| Formula | Space group | Functional | Remark | Mixing enthalpy with respect to C2/m FePd3Cu and C2/m FePd3Ag [meV atom⁻¹] |
|---|---|---|---|---|
| monoclinic Fe2Pd6CuAg | Cm | PET-OMat-S (machine-learned potential) | doubtful: the cell and its end members may not have kept one structure | 14.22 |